DFT-r2SCAN gives tetragonal Y2MoNbSi2 (space group P-4m2) a spin polarization ratio near the Fermi energy of -27.41 % and a largest on-site spin moment of 0.258 μB.
DFT-r2SCAN predicts that tetragonal CsRbCaF4 (space group I4mm) has a volumetric mass density of 3.865 g/cm^3, a nearest-neighbor distance averaged over all atoms of 2.411 Å, a unit-cell edge length a of 4.455 Å, a unit-cell parameter c of 14.48 Å and an avg. 1NN shell distance (F site) of 2.235 Å.